Simulation summary

Task: estimate the r²SCAN ΔSCF on r²SCAN+rVV10 geometries result for a surface Ti atom (bonded to 5 O, and to F of the adsorbate; 0.4 Å below the adsorbate-free surface's top heavy atom; one of 2 alike) beside reacted XeF2 (split into Xe (with no bond to the surface) and 2 × F (on Ti)) on TiO2(101) (anatase, clean surface) (coverage 0.86 per nm²) (remark: its lab check passed, but had no case like this; other products may be lower; less sure for a transition metal in a compound).
Answer: initial-state contribution to the Ti 2p3/2 core-level shift relative to the substrate peak -0.30 eV